We ran PBE+D3(BJ) on PbGa4Te7 (P-3m1, no. 164) (-3% equibiaxial strain in (0001)) and found that its cell parameter a is 4.006 Å, its lattice constant c is 22.76 Å, its density ρ is 7.242 g/cm3, its average nearest-neighbor distance is 2.822 Å, its smallest first-neighbour distance of tellurium is 2.732 Å and its longest Te bond length in the first coordination shell is 3.177 Å.
We ran DFT-PBE on PtPdNi2Si4 (Pm, no. 6) and found that its cell parameter a is 5.387 Å, its lattice constant b is 3.457 Å, its lattice constant c is 5.910 Å, its density ρ is 8.014 g/cm3, its average nearest-neighbor distance is 2.350 Å and its β (conventional cell) is 90.41 degrees.
When NiO (R-3m, no. 166) is calculated with DFT-PBE, the largest atomic spin magnetic moment is 1.369 μB. In the lab, it shows an ordered moment of 2 μB (rhombohedral, for Ni, neutron diffraction).
When FePt2Ni (P2/m, no. 10) is calculated with PET-OMat-S (machine-learned potential), the formation energy per atom is -0.13 eV atom⁻¹.
When Hg2Zn3S4Se (R3m, no. 160) is calculated with PET-OMAD-S (machine-learned potential), the incompressibility is 65 GPa.
When Sb4S2TeSeI4 (Pm, no. 6) is calculated with MS2, the harmonic mean of the directional hole effective masses is 1.668 mₑ.
When Ga4PAs3 (P3m1, no. 156) is calculated with TASK, the m_e* is 0.16 mₑ. In experiments on GaP0.25As0.75 (alloy, F-43m), the electron mass is 0.15 m_e (5.7e+18 carriers per cm³, 300 K, n-type, reflectivity and Faraday rotation).
When willemite-II Si3N4 (uniaxial [001] strain of +1.5%) is calculated with MACE-MPA-0 (machine-learned potential), the E_strained − E_unstrained is 1.701 meV atom⁻¹ and the axial stress under uniaxial loading (tensile positive) is 3.759 GPa.
When HfTiS4 (Pc, no. 7) is calculated with DFT-PBEsol, the V/N is 17.9 Å3/atom.
When Ca2SbTaO6 (I4/m, no. 87) (at 2 GPa) is calculated with r²SCAN+D3(BJ), the harmonic mean of the directional hole effective masses is 0.363 mₑ.
When IrRh2Al3 (C2/m, no. 12) (-1.2% equibiaxial strain in (001)) is calculated with DFT-PBEsol (remark: doubtful: the average over energy may be far from the value at the Fermi level itself, and can even change the other way), the near-Fermi-level density of states (DOS, window half-width ≈ 0.4 eV) is 0.277 states/eV per atom.
When BaFe2Te3 (Cmcm, no. 63) is calculated with DFT (LDA), the density ρ is 6.708 g/cm3, the average nearest-neighbor distance is 2.643 Å, the cell parameter a is 9.416 Å, the lattice constant b is 12.30 Å, the lattice constant c is 5.404 Å and the mean first-shell distance at the Te site is 2.523 Å.